Computed values

GGA-PBEsol predicts that rhombohedral ordered KCl0.75Br0.25 (R-3m) ((0001)-plane biaxial strain: +3%, cell clamped out of plane) has a hole conductivity effective mass (directional harmonic mean) of 2.353 m_e, an E(ε) − E(0) of 6.461 meV/atom and an avg. in-plane stress (+ = tension) of 1.023 GPa.